{"compound": "a-InGaZnO₄ obtained at a quenching rate of 3 K ps⁻¹", "system": "In atom (neighbours O at 2.13, 2.15, 2.17, 2.25 and 2.38 Å; H at 1.92 Å; nearest metal Ga at 3.14 Å; 1.92 Å from the defect) at an O vacancy holding two H (charge +2; as one H on metal and a hydroxyl; the missing O was bonded to 3 In and 1 Zn; nearest metals In at 2.1 Å, In at 2.1 Å, In at 2.6 Å, Zn at 2.7 Å and Ga at 3.2 Å)", "method": "r2SCAN", "remark": "not checked against measurements; a learned potential made the glass; without the cell's charged background, about 0.2 eV higher per unit of positive charge; with the core hole its sign may differ", "In 1s binding energy shift in the initial-state approximation, relative to the In mean in the pristine film [eV]": 0.36, "In 1s binding energy shift in the initial-state approximation, relative to the same atom without the defect [eV]": 0.62}